PBEsol on HSE06 geometries gives the H_i defect in rutile (TiO2) (charge 0, spin 1/2, about C1 symmetry, nucleus: Ti with 6 O at 1.97 to 2.12 Å, with the most spin) (remark: hardly checked against measurements for such a metal; the orbital term is left out, and may be large) an A_dip(⁴⁷Ti) (A∥ = A_iso + 2A_dip) of 6.61 MHz.